When Hf₂TiN₂ (space group R-3m) (lattice fixed to that of Hf₂ZrN₂) is calculated with optB86b-vdW, the density of states within about 0.2 eV of the Fermi energy is 0.530 states/eV per atom.